DFT results

Calculations on Ba on Mo's site in 3R-MoS2 [R3m] with DFT-HSE06 (remark: this charge state isn't settled) yield a distance from the Ba atom to its nearest neighbour, S (charge -3) of 2.73 Å and a displacement of the Ba atom from the lattice site (charge -3) of 0.47 Å.